Formula  Space group  System  lab value  Method  Remark  IP [eV]
beta-Ge3N4  -  (0001) surface plane, d_slab = 4.6 Å  -  PBE  -  5.92
GeP  -  sheet  -  PBEsol  -  5.64
W2S3Se  Cm  sheet, 2 layers  -  PBE+D3(BJ)  doubtful  4.76
rhombohedral GeSb2Te4  R3m  sheet, 1L  -  LDA  doubtful  4.80
tetradymite-type Sb2SeTe2  R-3m  sheet, 3-layer slab  -  RPBE+D3(BJ)  -  4.60
argutite (GeO2)  -  (110) surface plane, d_slab = 9.5 Å  -  PBEsol  -  7.60
Hf2ZrS6  -  sheet  -  PBEsol  -  6.31
monoclinic In2Al2BAs5  Cm  (010) surface plane, d_slab = 4.0 Å  -  PBEsol  -  5.42
trigonal CdZnTe2  P3m1  (11-20) surface plane, d_slab = 4.5 Å  -  HSE06@PBE  -  6.12
rocksalt MgO  -  (110) surface plane, d_slab = 6.0 Å  MgO (Fm-3m): ionisation energy 6.7 eV (MIES)  PBEsol+D3(BJ)  -  4.44
rhombohedral GeBi2Te4  R-3m  sheet, 2-layer slab  -  rev-vdW-DF2  -  5.04
α-Al2O3  R-3c  (0001) surface plane, d_slab = 6.6 Å  -  PBE  -  6.84
trigonal InGaSeTe  P3m1  sheet, 3-layer slab  -  LDA  doubtful  5.10
1T-HfS2  P-3m1  sheet, 2-layer slab  -  LDA  -  6.50
rhombohedral Ba2PCl  R-3m  (11-20) surface plane, d_slab = 6.9 Å  -  HSE06@PBE  -  3.28
monoclinic LiInBr2I2  P2/m  sheet, 2-layer slab  -  PBE+D3  -  6.65
orthorhombic SnSiO4  Cmmm  (010) surface plane, d_slab = 12.9 Å  -  r²SCAN  -  7.56
ScAlO3  C2/m  (001) surface, 6.4 Å film  -  PBE  -  6.25
β-Ga2Se3  Cc  (010) surface, 17.5 Å film  -  PBE  -  5.34
Pb2SSe  P4/nmm  (100) surface, 4.3 Å film  -  r²SCAN  -  4.99
trigonal Mg2CdZnO4  P3m1  (11-20) surface plane, d_slab = 4.9 Å  -  PBE  -  5.58
hexagonal GaN  -  (10-10) surface plane, d_slab = 5.5 Å  GaN (P63mc): ionisation energy 7.5 eV (p-type; sum of electron affinity and band gap)  PBEsol+D3(BJ)  -  5.81
rhombohedral Bi2Te3  R-3m  sheet, 2-layer slab  Bi2Te3 (R-3m): ionisation energy 5.3 eV (photoemission threshold)  r²SCAN  -  5.09
CrBr2Cl  -  sheet  -  r²SCAN  -  6.91
orthorhombic BaHfTe3  Pnma  (100) surface plane, d_slab = 8.0 Å  -  PBEsol  -  5.45
TeO2  P43212  (001) surface, 9.3 Å film  -  HSE06@PBE  -  6.31
rhombohedral KYS2  R-3m  (11-20) surface plane, d_slab = 4.1 Å  -  PBE  -  5.34
hexagonal LiAgF2  P63/mmc  (11-20) surface plane, d_slab = 7.3 Å  -  PBEsol  -  6.17
Sc2AlN3  -  (10-10) film, t_film ≈ 8 Å, surface ∥ parent {211}_cubic, outermost Sc → Ga  -  PBE  -  5.25
rhombohedral C  R-3m  sheet, 5-layer slab  C (graphene, P6/mmm): ionisation energy 4.6 eV (monolayer)  rev-vdW-DF2  -  4.48
hexagonal Na3Sb  P63/mmc  (0001) surface, 4.8 Å film  Na3Sb (P63/mmc): ionisation energy 3.1 eV (film, effective photoemission threshold of photocathode)  SCAN  -  2.82
rhombohedral BiSbSeTe2  R3m  sheet, 1L  -  PBE+D3(BJ)  doubtful  5.51